| compound | space group | system | theory | remark | result |
|---|---|---|---|---|---|
| ceria (CeO2) | - | V_O, net spin 1 μB at charge +1 and 2 μB at charge 0 | HISS | such barriers missed their lab check, and real ones can be far lower | Marcus barrier for electron capture in charge state +1 0.01 eV; Eb (Marcus), hole capture, q = 0 1.10 eV |
| Al3 Zr1 | I4/mmm, tetragonal | unsupported 1.22-nm-thick nanosheet with (101) faces, made, D023 structure, 25 atomic layers, both faces Al-terminated and cut 0.49 Å above the next Al layer, 300 K, current along [1-1-1] | PBEsol on rescaled r²SCAN geometries | not checked against measurements | ballistic-limit G/W (chemical potential shift Δμ = -0.2 eV) 4.56 G₀/nm; ballistic-limit G/W (chemical potential shift Δμ = -0.1 eV) 4.57 G₀/nm; ballistic-limit G/W (chemical potential shift Δμ = +0.1 eV) 4.12 G₀/nm; ballistic-limit G/W (chemical potential shift Δμ = +0.2 eV) 3.96 G₀/nm |
| oxidation of the Cd–Te bond in the CdTe cluster model Cd(OH)(H2O)2-TeH by Br2 in aqueous solution | - | 3 further explicit waters, etchant at 1 mol/L, multistep oxidation | ωB97M-V/C-PCM//B3LYP-D4 | this method missed its lab check; the change with temperature is unreliable; rough, as its top isn't a saddle; the metal has fewer neighbors than in many solids, so may react far more easily than its film; the metal may hold too few waters; ωB97M-V's barriers on metals are below measured ones | log10(k_Eyring/s⁻¹) per bond at 80 °C with 1 mol/L etchant 11.2 |
| amorphous In-Zn-O with In:Zn = 1:1 | - | O atom (bonded to 1 In and 3 Zn; 3.37 Å from the defect) at an O vacancy with one H 4.1 Å away (charge -1; as H on metal; the missing O was bonded to 2 In and 2 Zn; the metals nearest to the vacant site are Zn at 1.6 Å, In at 1.8 Å, In at 2.5 Å, In at 3.1 Å and Zn at 3.3 Å) | HSE06 on r²SCAN geometries | such values missed their lab check; a learned potential made the glass; metals trap two of the electrons, and in HSE06 such forms are almost never as stable as charge +1 | ¹⁷O QCC (C_Q) 3.32 MHz |
| (0001) surface of GaN with an F : top-Ga ratio of 3 : 4 | - | reaction Ga* + F* + C2H6(g) → Ga(C2H5)* + HF(g) at a top Ga atom (originally bonded to 3 N and 3 F), 1.40 nm² cell | rev-vdW-DF2//r²SCAN+rVV10 | not checked against measurements; the polar slab has an unscreened field | reaction energy of the ligand uptake step 0.75 eV |
| cleavage by two HF of the Si–O bond of Si(NH2)2(OH)–OSiH3, a silicon oxynitride cluster, in aqueous medium | - | 3 further explicit waters, etchant at 1 mol/L, its parts already together, associative path | ωB97M-V/C-PCM//B3LYP-D4 | this method missed its lab check; probably overstates the barrier, as another protonated group would leave first | Gibbs free energy barrier at 25 °C (largest rise from the reactants or any preceding minimum, including off-path minima) 88.7 kJ/mol; base-10 logarithm of the per-bond Eyring rate in s⁻¹ at 25 °C and a pre-associated etchant concentration of 1 mol L⁻¹ -2.7 |
| Si(100)-(2×1), with one H on each dimer atom | - | band of the bend of CH bonded to two C (mixed with the C-C stretch of CH bonded to two C; the highest in wavenumber of 7 such; one mode per cell) at the reacting site after the step Si-H* + CoCp2 → Si-C5H5* + CoH(C5H5), 1.2 nm² cell | DFT-PBEsol | not checked against measurements; the product may have lower forms | absolute IR intensity A per cell (E-field perpendicular to the surface) 0.1 km/mol |
| amorphous Ga2O3 (a-Ga2O3) | - | Ga atom (with a share of the trapped electrons; neighbours O at 1.93, 1.99, 2.00 and 2.01 Å; nearest metal Ga at 2.54 Å; 2.54 Å from the defect) at interstitial H (charge -1; as a hydroxyl; nearest metals Ga at 2.4 Å, Ga at 2.5 Å, Ga at 2.7 Å, Ga at 2.7 Å and Ga at 2.8 Å) | LAK ΔSCF on r²SCAN geometries | not checked against measurements; a learned potential made the glass; metals trap two of the electrons; without the cell's charged background, about 0.2 eV higher per unit of positive charge | core-electron binding energy shift ΔCEBE of Ga 2p from the Ga mean in the defect-free film -0.50 eV |
| hydroxylated m-ZrO2(001) (7.5 bridging OH nm⁻²) | - | reaction O-H* + O-HfCl3* → (O)2HfCl2* + HCl (later ligand exchange; following O-H* + HfCl4 → O-HfCl3* + HCl; the grafted Hf is bonded to two O and one OH of the surface), 1.07 nm² cell | rev-vdW-DF2//r²SCAN+rVV10 | r2SCAN+rVV10 missed its lab check on barriers; a lower path may exist; the path ends above the lowest product, and the step's own rise may be far lower; the saddle may be that of another motion | max(Ej − Ei) over all states i and later states j of the reaction path, including the desorbed state 2.10 eV |
| Sn | I41/amd, tetragonal | white-tin-type structure, in tension along [001], other stresses relaxed | DFT-r2SCAN | - | ΔV/V0 at 1% tensile strain 0.5 %; ΔV/V0 at 2.5% tensile strain 1.2 % |
| Ti(0001)-supported Zn6 cluster | - | lowest form found, unreacted with the surface | RPBE | the same calculation in r2SCAN+rVV10 missed its lab check; a larger cell may hold a lower, longer shape; the slab's magnetism may be an artefact | energy gain per atom on clustering of isolated adatoms (positive if clustering is favorable) 0.06 eV; single-atom removal energy, referenced to an isolated adatom on the surface 0.15 eV; formation energy per atom relative to the bulk metal -0.50 eV; per-atom atomization energy of the supported cluster, to free atoms and the bare surface 1.24 eV; fragmentation energy into adsorbed clusters of 4 and 2 atoms 0.12 eV; fragmentation energy into adsorbed clusters of 3 and 3 atoms 0.06 eV |
| interstitial O in amorphous InGaZnO4 (cooled at 270 K/ps) | - | at a site where it rests at charge 0 as a peroxide ion, with O bonded to Ga at 1.84 Å, Zn at 2.01 Å, and O bonded to In at 2.13 Å | DFT-r2SCAN | a learned potential made the glass; not checked against measurements, and a related check on crystals missed; one site in one model | (0/-2) charge transition level above the VBM 0.29 eV |
| ZB GaAs | - | Au_Ga, neutral, 2 unpaired electrons, 1e20 defects/cm³, 300 K, relaxation-time approximation | HSE06 (partly with r²SCAN force constants) + T-matrix and Boltzmann transport | the same calculation in r2SCAN missed its lab check; leaves out scattering by the defect's spin or reorientation; rough, as its electronic state depends on the k-points | 50% accumulation frequency of the lattice thermal conductivity 2.5 THz; phonon mean free path at 50% cumulative thermal conductivity 73 nm |
| N1 Ta2 | P-31m, trigonal | Bi_N, the lowest of the inequivalent sites, rich limits set by the pure elements or spontaneous vacancies, ignoring other compounds | RPBE on r²SCAN geometries | not checked against measurements | heat of solution of bulk bismuth at the Ta-rich limit 8.96 eV; heat of solution of bulk bismuth at the N-rich limit 11.31 eV |
| monoclinic HfO2 | P21/c | Nb on Hf's site next to a vacancy of O, charge -3, spin 1, on the O site with 3 Hf at a mean 2.08 Å, about C1 symmetry, nucleus: Hf with 7 O at 2.04 to 2.26 Å, 3.85 Å from the atom with the most spin | PBEsol on HSE06 geometries | the ground state is unsure | N↑ − N↓ in the atom's Voronoi cell 0.004 electrons |
| N3 Nb4 | I4/mmm, tetragonal | titanium diffusion by exchange with a vacancy, on Nb's site, paired with a vacancy of Nb | PBEsol on r²SCAN geometries | the same calculation in r2SCAN missed its lab check | activation energy of diffusion at a fixed vacancy concentration 3.61 eV |
| gaseous V(iPr)Cl3 | - | name: trichloro(isopropyl)vanadium | G0W0@ωB97X-D3(BJ)//ωB97X-D3(BJ) | not checked against measurements | ionisation energy of occupied level 19, counted from the highest, degenerate levels grouped 16.2 eV; ionisation energy of occupied level 20, counted from the highest, degenerate levels grouped 19.8 eV; ionisation energy of occupied level 21, counted from the highest, degenerate levels grouped 23.0 eV; ionisation energy of occupied level 22, counted from the highest, degenerate levels grouped 24.5 eV; ionisation energy of occupied level 23, counted from the highest, degenerate levels grouped 24.9 eV; ionisation energy of occupied level 24, counted from the highest, degenerate levels grouped 24.9 eV |
| H-terminated Ge(111) (one H per surface Ge atom) | - | etch step (*Ge)3GeH + Br2(g) → (*Ge)2GeHBr + *GeBr (Br2 breaking the Ge-Ge back bond), 1.25 nm² cell | r²SCAN+rVV10 | a ligand bridges two atoms, which the equation doesn't show; other bonds change too | ΔZPE_rxn (separated reactants → product) 0.02 eV |
| titanium-doped HfO2 in the polar Pca2_1 phase, Ti on 12.5% of cation sites | - | clamped to the polar phase's (001) plane at -2% biaxial strain, in its own lowest orientation, one quasi-random Hf28Ti4O64 cell | r²SCAN+rVV10 | not checked against measurements | energy relative to the polar o-phase (Pca2_1) film -19.3 meV per formula unit |
| H3PO4-mediated hydrolytic cleavage of the Si–Si bond of the silicon model cluster SiH(SiH3)F-SiH3 in water | - | 3 further explicit waters, etchant at 1 mol/L, associative path | PBE0-D3(BJ)/SMD//B3LYP-D4 | this method missed its lab check; in ωB97M-V/SMD it lies below a neighboring minimum, so is no barrier from that side | free energy of the third transition state (3 hydrogen transfers) relative to the isolated reactants at 25 °C 93.9 kJ/mol |
| zero-bias junction of FE Hf0.5Zr0.5O2(001) (Pca2_1) with Ti-terminated TiN(111) on both sides | - | 8 cation planes thick, ordered alloy, rock-salt TiN strained to fit the film, abrupt single-domain model, polarization counted from cubic fluorite, with Nb in place of the metal of the electrode's first plane at its top interface, at the top electrode | PBEsol with a finer k-mesh on r²SCAN+rVV10 geometries | the same calculation in r2SCAN+rVV10 missed its lab check; includes any change in the interface's bonding | ferroelectric modulation of the electron barrier height (polarisation away from minus towards the electrode) -0.77 eV |
| Si vacancy with 3 added H atoms near the Si4O5N2/Si(001) interface | - | 3.4 Å into the Si from interface 1 | DFT-HSE06 | one site in one model; a nearby site is lower; a lower state of another sort isn't counted; a broken-symmetry spin state; not checked against measurements | passivation energy gain relative to 3 free H atoms (positive = bound), for charge 0 both with and without the added atoms 9.48 eV; binding energy relative to 3 free H atoms (positive if bound), Fermi level at mid-gap of Si 9.48 eV |
| SiOCN glass (H atomic fraction 11%, model stoichiometry Si40O40N18C10H14) | - | reaction Si-N + HBr → Si-Br + H-N of one molecule with one Si-N bond, at one 1.73 Å bond picked as typical, with the attacked Si bonded to 3 O and 1 N, and the leaving N to 3 Si at angles of 115° and 122° to the bond | PBE0-D3(BJ) on r²SCAN+rVV10 geometries | the same calculation in r2SCAN+rVV10 missed its lab check on reaction energies; the glass is a bond-switching model | overall reaction energy from the free gas molecule and guest-free glass to the product (negative if downhill) 0.50 eV |
| the reaction Ru(C6H6)(chd)* → Ru(C6H6)* + chd* on Ru(0001) precovered with 3.8 NH per nm² | - | 1.59 nm² cell, chd: 1,3-cyclohexadiene | r²SCAN+rVV10//rev-vdW-DF2 | the same calculation in rev-vdW-DF2 missed its lab check on clean surfaces' barriers; the clean surface's value is doubtful; only an estimate, as no saddle converged; it binds differently on the clean surface | coverage-induced shift of the transition-state energy from its clean-surface value, both relative to the gas phase 3.26 eV |